Calculated properties

According to HSE06 + SOC, valence-band holes in SrCl2·6H2O in P321 has a Seebeck coefficient at 300 K (doping 1e+18 per cm³) of 695 μV/K, a Seebeck coefficient at 300 K (doping 1e+19 per cm³) of 497 μV/K, a Seebeck coefficient at 300 K (doping 1e+20 per cm³) of 301 μV/K and a Seebeck coefficient at 300 K (doping 1e+21 per cm³) of 122 μV/K.
At the r2SCAN+rVV10 level, C5H4CuN3O in Pnma shows a mean on site force constant (Cu) of 108 N/m, a mean on site force constant (C) of 837 N/m, a mean on site force constant (O) of 464 N/m, a mean on site force constant (N) of 590 N/m and a mean on site force constant (H) of 232 N/m.